{"formula": "FeB-type HfSi", "sg": "Pnma, #62", "case": "neutral Si(Hf), 32-atom cell, Si-rich growth conditions", "xc": "GGA-PBEsol", "E_f [eV]": 2.16}
{"formula": "Cd₄ZnSe₃S₂", "sg": "Cm, #8", "xc": "PW91", "calculated E_gap [eV]": 0.75}
{"formula": "YB₂C₂", "sg": "P4/mbm, #127", "case": "La(Y), 1 in every 8 substituted", "xc": "GGA-PBEsol", "substitution energy E_sub [eV]": 0.39}
{"formula": "Ca₃AsSb", "sg": "Pmm2, #25", "case": "-1% biaxial strain in the (001) plane, indexed on the ordered cell", "xc": "PBE+D3", "calculated largest gap near EF [eV]": 0.612, "calculated HOMO-LUMO gap [eV]": 0.612}
{"formula": "B8 MgTe", "case": "(101̄0) surface, 11.0 Å thick", "xc": "DFT-LDA", "calculated E_gap [eV]": 1.36, "experiment": "bulk MgTe (phase not stated): band gap = 3.49 eV"}
{"formula": "Pb₂SSe", "sg": "R3̄m, #166", "xc": "GGA-PBE", "mean atomic volume [A^3/atom]": 28.4}
{"formula": "CSi₃", "sg": "P3m1, #156", "case": "(112̄0) surface, 6.8 Å thick", "xc": "GGA-PBE", "calculated lowest direct band-gap energy E_dir [eV]": 0.516}
{"formula": "Mo₂S₃Se", "sg": "P3m1, #156", "case": "Sb(S) (site 2 of 3), 16.7% Sb doping", "xc": "PBE+D3(BJ)", "length of lattice vector a [angstrom]": 3.180, "c lattice constant [angstrom]": 12.61, "avg. dopant–NN distance (3 neighbors) [angstrom]": 2.879, "change in cell volume per atom [%]": 3.185}
{"formula": "SnPb₃Se₄", "sg": "Pm3̄m, #221", "xc": "mBJ+SOC", "calculated E_gap [eV]": 0.00}
{"formula": "B₃C₆PN₂", "sg": "P1, #1", "xc": "WC", "remark": "doubtful: it includes the strain energy of another functional's geometry", "energy relative to the composition-weighted average of BC₂N and BC₂P in their Pmm2 forms [meV atom⁻¹]": 110.0}
{"formula": "Ga₄Se₃S", "sg": "P3m1, #156", "case": "(0001) biaxial strain, ε∥ = +2%", "xc": "PBE+D3(BJ)", "length of lattice vector a [angstrom]": 3.812, "c lattice constant [angstrom]": 15.55}
{"formula": "TiMoN₂", "sg": "P6₃/mmc, #194", "case": "Fe(Ti), 1 in every 8 substituted", "xc": "SevenNet-l3i5 (machine-learned potential)", "substitution energy E_sub [eV]": 2.86}
{"formula": "diamond cubic Si", "sg": "Fd-3m", "case": "P substituting for Si, 6.25% P", "xc": "r²SCAN", "length of lattice vector a [angstrom]": 5.419, "avg. dopant–NN distance (4 neighbors) [angstrom]": 2.362, "change in cell volume per atom [%]": -1.392}
{"formula": "TiNbRu₄Al₂", "sg": "R3̄m, #166", "case": "(101̄0) surface, 3.7 Å thick", "xc": "GGA-PBEsol", "surface energy σ [J m⁻²]": 2.97}
{"formula": "SnSi₂CGe₂", "sg": "Imm2, #44", "case": "(1 0 0) surface, 7.7 Å thick", "xc": "PET-OMAD-S (machine-learned potential)", "surface energy σ [J m⁻²]": 1.20}
{"formula": "RuNiAl₂", "sg": "P4/mmm, #123", "case": "(1 1 0) surface, 12.6 Å thick", "xc": "r²SCAN", "work function φ [eV]": 4.85}
{"formula": "Pt2Pd2Se4TeS3", "case": "sheet", "xc": "r²SCAN", "valence band maximum below the vacuum level [eV]": 5.61}
{"formula": "VCr3Te6", "sg": "R-3", "xc": "GGA-PBE", "formation enthalpy [eV per atom]": -0.25}
{"formula": "AgPt", "sg": "P4/mmm, #123", "xc": "rSCAN", "(ρλ)_c [10⁻¹⁶ Ω m²]": 17.99}
{"formula": "BaPt₅", "sg": "P6/mmm, #191", "xc": "GGA-PBE", "length of lattice vector a [angstrom]": 5.602, "c lattice constant [angstrom]": 4.357, "density ρ [g cm⁻³]": 15.61, "average nearest-neighbor distance ⟨dNN⟩ [angstrom]": 2.800, "average distance between Ba and its 18 nearest neighbours [angstrom]": 3.444, "experiment": "a = 5.505, c = 4.342 Å (CaCu5 type, quenched high-temperature phase), density = 16.21 g/cm³ (CaCu5 type, X-ray density, X-ray powder diffraction)"}
{"formula": "Rb₂GeS₃", "sg": "C2/m, #12", "case": "Br(S) (site 1 of 3), 5.56% Br doping", "xc": "GGA-PBEsol", "length of lattice vector a [angstrom]": 13.52, "b lattice parameter [angstrom]": 6.825, "c lattice constant [angstrom]": 9.773, "mean dopant–nearest-neighbour distance [angstrom]": 2.819, "change in cell volume per atom [%]": 1.486}
{"formula": "Ti₄C₃N", "sg": "Pm3̄m, #221", "xc": "GGA-PBE", "density of states N(E) averaged over approximately EF ± 0.4 eV [states/eV per atom]": 0.242}
{"formula": "TlAlBr4", "sg": "C2/m", "xc": "rev-vdW-DF2", "effective mass of electrons [m_e]": 0.77}
{"formula": "TaNbC", "sg": "P3m1", "case": "P substituting for C, 1 in 9", "xc": "AM05", "remark": "doubtful: it includes the strain energy of another functional's geometry", "substitution energy E_sub [eV]": 1.38}